First-principles data

[r²SCAN+U] Ca2CoRuO6 in P-1: gap slope with pressure = 5.1 meV/GPa, calculated gap slope with log volume = -0.86 eV, calculated least direct gap slope with log volume = -0.66 eV, log moment slope with log volume = 0.24, hydrostatic bulk modulus = 168 GPa
[r2SCAN] Ga2O(PO4) in P-1, #2: gap slope with pressure = 44.8 meV/GPa, calculated gap slope with log volume = -4.00 eV, calculated least direct gap slope with log volume = -4.27 eV, hydrostatic bulk modulus = 89.4 GPa